CrMnRuSb in F-43m was studied in r²SCAN, where its density of states at the Fermi level with spin-orbit coupling equals 0.66 per eV per atom.

Rb2Pu3O8(TeO3)2 in P-1 was studied in r2SCAN+U, where its volume magnetization μ0M equals 0.19 T.